Simulation summary

The O_i–C_N pair in beta-Si3N4 [P6_3/m] (charge 0, spin 1/2, on the N site with 3 Si at a mean 1.74 Å, about Cs symmetry, nucleus: N with 3 Si at 1.72 to 1.74 Å, 4.01 Å from the atom with the most spin, mean of 2 alike) was studied in r2SCAN on HSE06 geometries (remark: in a test radical the isotropic part was over 25% off the all-electron value), where its a_iso(¹⁴N) equals 1.65 MHz and its ¹⁴N anisotropic hyperfine constant b (A∥ = a + 2b) equals 1.18 MHz.